First-principles data

[HSE06 + transition-state theory with a kT/h prefactor] Si•(O₂Si) dangling bond near the Si(001)/SiO₂ boundary in interface model 2, 0.9 Å into the amorphous SiO2 from interface 1, total charge 0, reaction: Si-H + HF → Si-F + H2 (remark: one path at one site in one model; the reactants have a lower arrangement; not checked against measurements): log10 of the ZPE-corrected forward rate constant in s⁻¹ at 125 °C = -2.3, log10 of the ZPE-corrected forward rate constant in s⁻¹ at 400 °C = 4.1